Calculated properties

## H-covered InN(0001) surface with (2×2) periodicity and N adatoms, reaction H* → H(g) (desorption of a radical) at a surface N adatom, slab model with a 1.30 nm² lateral cell
r2SCAN+rVV10 results
remark: not checked against measurements
desorption energy: 4.76 eV

## otherwise bare InSb(110), reaction CH3* → CH3(g) (desorption of a radical) at a surface In atom, next to an unterminated Sb atom, 1.80 nm² supercell
HSE06-D3(BJ)//r2SCAN+rVV10 results
remark: not checked against measurements
desorption energy: 1.27 eV

## H/AlN(000$\bar{1}$), reaction H* → H(g) (desorption of a radical) at a surface N atom, 0.75 ML H coverage, 1.00 nm² surface cell
RPBE//r2SCAN+rVV10 results
remark: not checked against measurements
desorption energy: 4.53 eV

## otherwise clean GaP(110), reaction H* → H(g) (desorption of a radical) at a surface Ga atom, a neighbouring P bears nothing, 1.25 nm² cell
RPBE//r2SCAN+rVV10 results
remark: not checked against measurements
desorption energy: 1.33 eV

## otherwise clean AlAs(001)-c(4×4)β, reaction Cl* → Cl(g) (desorption of a radical) at a surface As atom, a neighbouring As bears nothing, the dimer is the middle one of its block, 1.28 nm² cell
RPBE//r2SCAN+rVV10 results
remark: not checked against measurements; includes a rearrangement of the surface; the surface rearranged as it relaxed
desorption energy: 1.57 eV